Calculated properties

## Cu4Zn3Al2 [P-3m1], (10-10) surface, 3.6 Å film
r2SCAN+rVV10 results
electronic density of states near the Fermi level (within about 0.2 eV): 0.426 states/eV per atom